DFT-r2SCAN predicts that orthorhombic In₂TiO₅ in #62 has a lattice contribution to the thermal conductivity at 300 K, maximized over direction (Boltzmann equation, r2SCAN functional) of 5.90 W/(m·K).
DFT-r2SCAN predicts that orthorhombic TiTe in #62 has a shear modulus of 46 GPa and an elastic modulus of 106 GPa.